DFT results

SiH4* + I* -> SiH3* + HI* step on the Si-terminated Mo3Si(110) slab; r2SCAN+rVV10//rev-vdW-DF2 (remark: not checked against measurements); reaction energy (each species adsorbed separately): 1.11 eV
amorphous In-Ga-Zn oxide (In:Ga:Zn = 2:1:2), O atom (of a hydroxyl; neighbours In at 2.21 Å (which has 6 O), In at 2.32 Å (6 O), In at 2.34 Å (5 O); H at 0.993 Å; 0.99 Å from the defect) at interstitial H (charge +1; as a hydroxyl; nearest metals In at 2.5 Å, Ga at 2.7 Å, In at 2.7 Å, In at 2.9 Å and Ga at 2.9 Å); LAK with a full core hole on r2SCAN geometries (remark: such values missed their lab check; a learned potential made the glass); shift of the onset of the O K-edge absorption (relative to the same atom without the defect): 1.63 eV; shift of the centroid of the O K-edge absorption (relative to the same atom without the defect): 1.08 eV
InAs in F-43m, slip by 1/2[110] on (001), between atomic planes 1.53 Å apart; LDA on r2SCAN geometries (remark: not checked against measurements); unstable stacking fault energy (relaxed only along the normal): 1423 mJ/m²
clean (0001) facet of Ru, reaction Hf(NEtMe)4 → Hf(NEtMe)3* + NEtMe* (Hf(NEtMe)4 = tetrakis(ethylmethylamido)hafnium) at a full inhibitor layer of ethanol (bound by EtOH → C2H5O* + ½ H2; 5.7 per nm²), at a gas pressure of 10 Pa, in a 1.57 nm² simulation cell; transition-state theory on rev-vdW-DF2//r2SCAN+rVV10 (remark: not checked against measurements; a product has no bond to the surface, and might desorb; an unconfirmed saddle; includes a rearrangement of the surface; the inhibitors move aside, over an unknown barrier; with estimated vibrations); log10 of the net rate per site in s⁻¹, ignoring competing reactions (150 °C): -29.5; log10 of the net rate per site in s⁻¹, ignoring competing reactions (250 °C): -25.2; log10 of the net rate per site in s⁻¹, ignoring competing reactions (350 °C): -22.2
amorphous SiO2 with 4.1 OH per 100 Å² of surface, reaction Ru(dmbd)(CO)3 → Ru(dmbd)(CO)2* + CO (Ru(dmbd)(CO)3 = tricarbonyl(2,3-dimethylbutadiene)ruthenium) at a full inhibitor layer of bis(dimethylamino)dimethylsilane (bound by SiMe2(NMe2)2 + H* → SiC4H12N* + C2H7N; 2.1 per nm²), supercell area of 1.45 nm²; r2SCAN+rVV10 (remark: not checked against measurements; one patch of a glass that a learned potential made; the slab has a lower form); transition-state energy (relative to the separated reactants): 1.40 eV; activation barrier (from the adsorbed state): 2.14 eV; reaction energy (from the separated reactants to the adsorbed products): 1.17 eV; reaction energy (from the separated reactants to the separated products): 1.34 eV
low-density non-crystalline InGaZnO4 (mass density 4.75 g/cm³), O atom (bonded to 1 In, 1 Ga and 1 Zn; 3.48 Å from the defect) at an O vacancy (charge 0; the missing O was bonded to 1 Ga and 2 Zn; nearest metals Ga at 1.5 Å, Zn at 1.7 Å, Zn at 2.8 Å, In at 3.1 Å and Ga at 3.6 Å); r2SCAN (remark: such values missed their lab check; a learned potential made the glass); quadrupole coupling C_Q of ¹⁷O: 4.51 MHz; field-gradient asymmetry η: 0.59
gas-phase dissociative ionization e⁻ + MoF5(NHtBu) → MoF4(NHtBu)⁺ + F + 2 e⁻; ωB97M-V//ωB97X-D3(BJ) (remark: not checked against measurements); thermochemical threshold energy at 0 K: 11.91 eV
Mo in Im-3m, no. 229, substitutional Ti; RPBE + defect scattering theory; residual resistivity in the dilute limit: 0.700 μΩ cm per at.%
single Ru adatom on Si(100)-(2×1), with one OH and one H on each dimer, and every OH on the same side of the row, reacted surface configurations included; HSE06+D3(BJ)//r2SCAN+rVV10 (remark: the same calculation in r2SCAN+rVV10 missed its lab check; an atom lies within the surface; it reacts with the surface, and a lower structure may well be missing; the program warned about an electronic state); binding energy against the free atom (positive if bound): 4.43 eV
ordered Ge0.25Si0.75 in P-4m2, no. 115, Ca on the Si site, ordered alloy, Wyckoff 2g, site coordination 2 Si + 2 Ge, d_avg = 2.38 Å; DD-RSH-CAM (remark: this charge state isn't settled); distance from the Ca atom to its nearest neighbour, Si (charge +1): 2.79 Å; displacement of the Ca atom from the lattice site (charge +1): 1.00 Å; distance from the Ca atom to its nearest neighbour, Si (charge 0): 2.83 Å; displacement of the Ca atom from the lattice site (charge 0): 1.00 Å; distance from the Ca atom to its nearest neighbour, Si (charge -1): 2.84 Å; displacement of the Ca atom from the lattice site (charge -1): 0.94 Å
polar orthorhombic (Pca21) HfO2 with Y on 6.25% of the cation sites and Ta on 6.25% of the cation sites, (001) film at 0% biaxial strain, one quasi-random Hf28Y2Ta2O64 cell; r2SCAN (remark: not checked against measurements); calculated band gap (counting any defect levels): 4.2 eV
an intermediate of the gas-phase oxidative addition PtCl2(CO) + SiH4 → PtH(SiH3)Cl2(CO), singlet, with both the old and the new bonds; ωB97X-D3(BJ); entropy at 298 K and 1 bar relative to the separated reactants: -129.6 J/(mol K); total Hirshfeld charge on the first reactant's atoms: -0.12 e
In-Ga-O in the amorphous phase (In:Ga at. ratio 1:1), O atom (neighbours Ga at 1.81 Å (which has 4 O), In at 2.11 Å (5 O), In at 2.16 Å (5 O); 2.61 Å from the defect) at an O vacancy holding one H (charge +1; as H on metal; the missing O was bonded to 1 In and 3 Ga; nearest metals Ga at 1.8 Å, In at 2.0 Å, Ga at 2.5 Å, Ga at 2.7 Å and Ga at 3.0 Å); HSE06 ΔSCF on r2SCAN geometries (remark: not checked against measurements; a learned potential made the glass; without the cell's charged background, about 0.2 eV higher per unit of positive charge); core-level O 1s binding-energy shift (relative to its element's mean in the defect-free film): 0.01 eV
AlN(10-10), with one NH2 on each top Al and one H on each top N, band of the antisymmetric C-H stretch of CH3 bonded to N (mixed with the C-H stretch of CH3 bonded to N; the lower in wavenumber of 2 such; 5 modes per cell) at the reacting site after the step N-H* + Hf(NMe2)4 → N-Hf(NMe2)3* + HNMe2, 0.9 nm² cell; r2SCAN+rVV10 (remark: noisy force constants; the product may have lower forms); harmonic wavenumber of the band's lowest mode: 2917 cm-1; harmonic wavenumber of the band's highest mode: 2962 cm-1; harmonic wavenumber (as seen by a field normal to the surface): 2924 cm-1; harmonic wavenumber (as seen by a field parallel to the surface): 2930 cm-1
fluorinated β-Ga2O3 (010) surface with an F coverage of 11.6 nm⁻², reaction Ga* + 3 F* + CH3SH(g) → Ga vacancy + GaF2(SCH3)(g) + HF(g) at a top Ga atom (originally bonded to 3 F and 2 O), cell area 1.37 nm²; RPBE//r2SCAN+rVV10 (remark: r2SCAN+rVV10 missed its lab check on which materials etch; the surface is metastable, as it has a lower form); overall reaction energy per atom removed: 1.93 eV
hexagonal Laves phase WBe2, structure optimized with r2SCAN; LAK; mean Fermi velocity: 4.66 ×10⁵ m/s
H-elimination step cyclo[CCH2CH2CHCHCHCH2CH]* → cyclo[CCCH2CH2CHCHCHCH2]* + H* on an IrAl(110) slab with Al/Ir termination; r2SCAN+rVV10//rev-vdW-DF2 (remark: not checked against measurements); reaction energy (each species adsorbed separately): -0.65 eV
gallium dangling bond back-bonded to three nitrogen atoms near the interface of Al2O3 with the (0001) surface of Al0.25Ga0.75N, 0.9 Å into the Al0.25Ga0.75N from interface 1, the Ga face, (0001), of Al0.25Ga0.75N against Al2O3, total charge 0, reaction: Ga-H + HF → Ga-F + H2; r2SCAN + transition-state theory with a kT/h prefactor (remark: one path at one site in one model; an end point may not be fully relaxed; not checked against measurements); log10 of the zero-point-corrected forward rate per second (at 125 °C): 10.4; log10 of the zero-point-corrected forward rate per second (at 400 °C): 11.7
near-interfacial V_O defect with one N atom added, a-Al2O3 on a-InGaZn4O7, depth in a-InGaZn4O7 = 1.0 Å, relative to interface 1; HSE06 (remark: one site in one model); net spin moment (charge state +3): 2 μB; length of the N atom's shortest bond, to O (charge state +3): 1.225 Å; intrinsic atomic orbital (IAO) charge of the N atom (charge state +3): -0.14 e; largest Hirshfeld spin of one atom, on N (charge state +3): 1.05 μB
m-HfO2, N on the O site, defect charge -1, O site with CN = 4, C1 point symmetry; PBEsol at r2SCAN's lattice; mean distance from N to 4 Hf neighbours (for the defect's N): 2.135 Å
PtAl2 in Fm-3m, (100) surface, outer planes as cut: Pt/Al2/Pt/Al2 at depths of 0.0/1.5/3.0/4.4 Å; optB88-vdW//rev-vdW-DF2 (remark: not checked against measurements); surface energy (at mid-range chemical potentials): 2.0 J/m²
N-vacancy defect near the interface of pseudomorphically strained Al0.25Ga0.75N on GaN(0001), 6.1-Å depth in Al0.25Ga0.75N relative to interface 1, where Al0.25Ga0.75N meets the (0001) Ga-face of GaN, 1 bonds to Al and 3 to Ga; HSE06 (remark: one site in one model; shallow levels aren't counted); stable charge with the Fermi level at the VBM of GaN: 3 e; stable charge with the Fermi level at the CBM of GaN: 0.00 e
interstitial O2 in a-InGaZnO with In:Ga:Zn = 1:4:1, site by a void, relaxed structure for q = 0: triplet O2, zero metal coordination on each O; HISS (remark: a learned potential made the glass; not checked against measurements, and a related check on crystals missed; one site in one model); effective correlation energy U: -0.02 eV
the reaction SiIN(CH3)2* → SiN(CH3)2* + I* on Si/Ti-terminated C54-TiSi2(131) (axes a < b < c); harmonic transition-state theory on RPBE//rev-vdW-DF2 (remark: the barrier may be far too high, as the path may not begin at the reactant's lowest pose; the path may not begin at the reactant's pose; the saddle is mainly another motion than the bond's breaking); log10 of the backward rate constant in s⁻¹ (300 °C, per site at unit coverages): -2.8